Simulation summary

According to harmonic transition-state theory on optB88-vdW//rev-vdW-DF2, the reaction SiF2N(CH3)2* → SiFN(CH3)2* + F* on Si-terminated C54-TiSi2(111) (remark: the same calculation in rev-vdW-DF2 missed its lab check on barriers) has a log10 of the rate constant of the forward reaction in s⁻¹ at 200 °C of 4.9, a log10 of the rate constant of the forward reaction in s⁻¹ at 300 °C of 6.5, a log10 of the rate constant of the forward reaction in s⁻¹ at 400 °C of 7.6 and a log10 of the reverse reaction rate per site in s⁻¹ at unit coverages and 300 °C of 13.1. According to DFT-r2SCAN, an As dangling bond (backed by one As, one Ga and one In) with added H near the interface of Al2O3 on As-terminated In0.5Ga0.5As(001) (0.9 Å below the upper Al2O3/As-terminated In0.5Ga0.5As(001) interface (interface 1), in the In0.5Ga0.5As) (remark: one site in one model; this method missed its lab check) has a d(As-H), q = 0 of 1.516 Å, a harmonic As–H stretching wavenumber in charge state 0 of 2152 cm^-1, an anharmonic As-H stretch wavenumber, charge state 0 of 2075 cm^-1, a harmonic As–D stretching frequency, charge state 0 of 1532 cm^-1 and an anharmonic As-deuterium stretching vibrational frequency in the 0 charge state of 1493 cm^-1. At the ωB97X-D3(BJ) level, gaseous AsO⁺ (singlet, cation of: arsenic monoxide) shows an As–O distance of 1.553 Å. According to ωB97M-V//PBE0-D3(BJ), the gas-phase reaction Mo(OMe)4 → MoH(OMe)3 + HCHO (remark: not checked against measurements; the saddle lies below the separated products; a ground state's spin is unsure; the products need a change of spin) has a one-step enthalpy of the transition state relative to the reactants at 298 K of 91.8 kJ mol⁻¹, a one-step activation free energy at 298 K and 1 bar of 100 kJ mol⁻¹, a one-step activation free energy at 500 K and 1 bar of 102 kJ mol⁻¹ and a one-step activation free energy at 700 K and 1 bar of 103 kJ mol⁻¹. According to RPBE, the Σ3 [1-10](112) symmetric tilt grain boundary in IrAl of CsCl type, doped with O on an interstitial site (1 solute atom per 0.88 nm²) (remark: not checked against measurements) has a change in ideal work of separation per segregant atom, Rice-Wang thermodynamic model, segregant at its most favourable site on either fracture surface (negative if embrittling) of -1.94 eV. According to r2SCAN+rVV10, the reaction HCl(g) → HCl(surface, split or whole) on previously adsorbate-free (110) face of rutile-structure TiO2 loaded with 1.7 HCl per square nanometer (cell area 1.15 nm²) (remark: not checked against measurements; sensitive to the slab's thickness) has a coverage-averaged reaction energy, 0 → this coverage of -1.49 eV and a mean reaction energy between 0.9 nm⁻² and this coverage of -1.44 eV. According to RPBE//rev-vdW-DF2, SiHCl3 adsorbed on Si-terminated CoSi2(111) precovered with 9.0 Cl per nm² (A = 1.12 nm²) (remark: the same calculation in rev-vdW-DF2 missed its lab check on clean surfaces; the surface itself rearranges; may include a further rebuilding of the surface) has an adsorption energy (negative values indicate binding) of 0.15 eV and a ΔE_ads relative to the clean surface (positive = weaker adsorption) of -0.07 eV. At the B3LYP-D4/C-PCM level, the first transition state in the aqueous cleavage of the Si-N bond of SiF3-NHSiH3 (a cluster model of silicon nitride) by H2F3⁻ (3 further explicit waters, etchant at 1 mol/L, associative path; at this point: Si-F forms and H transfer) shows an internuclear distance of the scissile Si–N bond to the leaving group of 1.672 Å, an imaginary frequency (absolute value) of 92 cm^-1, a forming Si–F bond distance of 2.509 Å and an angle of the bond being formed to the leaving-group bond of 79 degrees. According to DFT-r2SCAN, F interstitial defect in amorphous InGaZnO4 (net charge -1, threefold-coordinated fluoride, F–Zn distance 2.11 Å, F–In distances 2.25 and 2.26 Å) (remark: a learned potential made the glass) has an ω_max of the defect (harmonic, host fixed) of 367 cm^-1 and an atoms-in-molecules (AIM) charge on that fluorine atom of -0.81 e. According to ωB97M-V//r2SCAN+rVV10, the reaction O-Si(nPr)(OMe)2* + H2O → O-Si(nPr)(OH)(OMe)* + MeOH (co-reactant's ligand exchange; following O-H* + Si(nPr)(OMe)3 → O-Si(nPr)(OMe)2* + MeOH; the grafted Si is bonded to one O of the surface) on SiO2(101) surface (α-cristobalite) bearing 4.9 OH/nm² as single silanols (surface supercell of 1.63 nm²) (remark: r2SCAN+rVV10 missed its lab check on barriers; a higher saddle may lie on the way) has an activation energy from the adsorbed state of 1.49 eV, an ETS − E(separated reactants) of 0.83 eV and a ΔE‡_rev (adsorbed products) of 1.24 eV. According to r2SCAN+rVV10 on rescaled rev-vdW-DF2 geometries, atomic Si on the Al/Rh-terminated RhAl(110) surface (1.3 Si atoms/nm², most stable site) (remark: the same calculation in rev-vdW-DF2 missed its lab check on pure metals) has an adsorption energy (Si taken from solid Si, negative if exothermic) of -0.06 eV. According to rev-vdW-DF2//r2SCAN+rVV10, the reaction HfBr2* + Cl* + HBr(g) → HfBr3* + HCl(g) at a top Hf atom (originally bonded to 4 O and 3 Cl) on chlorinated monoclinic HfO2(-111), with 9.2 Cl per nm² (1.31 nm² cell) (remark: not checked against measurements; includes the strain of a crowded layer; may include a rearrangement of the surface) has a ΔE_rxn for the ligand-uptake step of 0.03 eV.